compound & space group & case & method & remark & result \\
\hline
quartz (SiO$_2$) & #154 & complex of the O vacancy and a H interstitial defect (V$_{O}$–H$_{i}$), charge 0, spin 1/2, about C1 symmetry, nucleus: O with 2 Si at 1.61 Å, 2.94 Å from the atom with the most spin & DD-PBE0 on HSE06 geometries & this charge is never the stable one & isotropic ¹⁷O hyperfine coupling a -59.9 MHz; axial ¹⁷O hyperfine coupling b (A∥ = a + 2b) -6.99 MHz; quadrupole coupling eQVzz/h of ¹⁷O -5.70 MHz; net spin on the atom (in its Voronoi cell) 0.080 electrons \\
monoclinic HfO2 & P21/c & Ni on Hf's site, charge 0, spin 1, about C1 symmetry, nucleus: O with 1 Ni at 2.18 Å and 2 Hf at 2.21 to 2.25 Å, 2.18 Å from the atom with the most spin & hybrid DFT (HSE06) & the ground state is unsure & isotropic ¹⁷O hyperfine coupling a -46.1 MHz; axial ¹⁷O hyperfine coupling b (A∥ = a + 2b) -63.3 MHz; quadrupole coupling eQVzz/h of ¹⁷O -14.9 MHz; field-gradient asymmetry η 0.17; net spin on the atom (in its Voronoi cell) 0.948 electrons; net s spin on the atom (in its PAW sphere) 0.018 electrons \\